Formula, Space group, Case, Functional, Remark, Result
WSe2, -, "recoiling Se atom, 2H polytype, bonded to 3 W, 150-atom cell at 0 K, at r2SCAN+rVV10's lattice, kicked along [-0.11 -0.89 1 -0.55], 104° from pointing at a bonded neighbour, on a line that passes 1.2 Å from the Se atom 4.9 Å ahead, one trajectory after a recoil of 11.9 eV", RPBE on r²SCAN geometries, "not checked against measurements; may be off, as a trajectory didn't conserve energy well", max. PE over trajectory frames (perfect lattice taken as zero) 9.60 eV
Si2N2O, Cmc21, "sinoite structure, axes c < b < a, in shear on (100) along [001], other stresses relaxed", RPBE, the same calculation in r2SCAN missed its lab check, ideal shear strength (first maximum of the true stress) 17.7 GPa
Si vacancy near the Ge/Si(001) interface with the Ge pseudomorphic, -, "Si side of interface 1, 4.8 Å in, site bound to 4 Si", HSE06 hybrid DFT, one site in one model; shallow levels aren't counted, equilibrium charge state for any Fermi level position in the Ge gap -2 e
Ru-Ti compound RuTi, "Pm-3m, #221", "vacancy-mediated migration of manganese, Ru-site substitutional–vacancy pair, vacancy also on the Ru site", r2SCAN meta-GGA, -, net Bader charge of the Mn atom in the transition state -0.79 e; local magnetic moment on Mn in the transition state 0 μ_B; V_rel (saddle point) -1.2 Å3; shortest Mn-Ti interatomic distance at the saddle point 2.47 angstrom; shortest Mn-Ru interatomic distance at the saddle point 3.04 angstrom
Mg on Ga's site with added H near the interface of SiO2 on the polar faces of GaN, -, "d = 3.5 Å into GaN, interface 1: Ga-polar GaN(0001)/SiO2", HSE06 hybrid DFT, one site in one model; shallow levels aren't counted, lowest-energy charge state over the entire GaN bandgap 0.00 e
TiSi2, Fddd, "interstitial S, most stable site, S taken from S2 gas", PBEsol on rescaled r²SCAN geometries, "not checked against measurements; the lowest interstitial has a host atom off its site, which may take a high barrier to reach", solution energy without ZPE correction 1.49 eV; E_sol incl. r2SCAN ZPE 1.51 eV
calcium fluoride (CaF2), "Fm-3m, #225", "gallium interstitial migration, path: the lowest for long-range travel, charge +1", HSE06 hybrid DFT, a rival form or path lies close; not checked against measurements, "migration volume ΔVm = ∂Em/∂P 11.8 Å3; lowest slope of migration energy vs. tensile biaxial strain in the (001) plane among hop orientations -121 meV/%; maximum ∂Em/∂ε_biax over orientations, (001) plane, tensile strain positive -61 meV/%; minimum strain derivative of the migration barrier over orientations, uniaxial stress along [110] (tensile strain positive) -69 meV/%; (∂Em/∂ε)_max over orientations, uniaxial stress along [110], tension positive 28 meV/%"
hydroxylated wurtzite ZnO(0001) surface at a bridging OH coverage of 5.6 nm⁻², -, "band of the O-H stretch of weakly hydrogen-bonded OH bonded to three Zn (one mode per cell) at the reacting site after the step O-H* + MoO2Cl2 → O-MoO2Cl* + HCl, in-plane cell area of 1.1 nm²", DFT (PBEsol), not checked against measurements; the slab has an unscreened polarization field; the product may have lower forms, IR intensity per cell with the field normal to the surface 11 km/mol